Computed values

two-quintuple-layer α-In₂Se₃ slab (tetrahedral sides adjoining the van der Waals gap) during interlayer slip from AcBbA-BcCaB to AcBbA-CaAbC, -1% equibiaxial strain, bottom-up stacking notation, uppercase anions by LDA (remark: not checked against measurements; a layer's own planes slip at some shifts, so it may keep its form only by symmetry) => fixed lattice constant (a = (1 + ε)a_monolayer at the applied strain ε) 3.942 Å, change in the electrostatic potential step (top vacuum minus bottom vacuum) 35.7 mV, 2D switchable OOP polarization (half the absolute change in dipole moment per area) 0.158 pC/m, maximum interlayer shear stress 330 MPa
[Ni(NH₃)₅(H₂O)]2+ in water, six-coordinate octahedral, total spin 1 by B3LYP-D4/C-PCM with no outer waters => shortest bond length from Ni to ammonia 2.125 Å, longest bond length from Ni to ammonia 2.139 Å, Ni–OH2 bond length 2.239 Å
amorphous oxide of Ga and Zn in the atomic ratio 2:1, O atom (bonded to 3 Ga; 3.11 Å from the defect) at an O vacancy (charge +2; the missing O was bonded to 1 Ga and 2 Zn; nearest metals Ga at 1.9 Å, Zn at 2.9 Å, Ga at 2.9 Å, Zn at 3.0 Å and Zn at 3.1 Å) by LAK on r2SCAN geometries (remark: such values missed their lab check; a learned potential made the glass; the sign means little, as η is near 1) => ¹⁷O C_Q 4.14 MHz
titanium substituting for hafnium near the interface of amorphous HfO₂ on amorphous SiO₂, 0.4 Å from interface 2 in a-HfO₂, coordinated by 7 O by HSE06 (remark: one site in one model; a metastable level; the glass itself may hold the carrier; includes a wider rearrangement of the stack; not converged with the cell's size; this method missed its lab check; includes rebonding) => vertical transition level relative to the a-HfO₂ valence band maximum, q = -3 → -2 2.21 eV, E_relax after vertical transition (-3 → -2) 2.45 eV, ΔQ between the relaxed geometries of charge states -2 and -3 23.7 amu^½ Å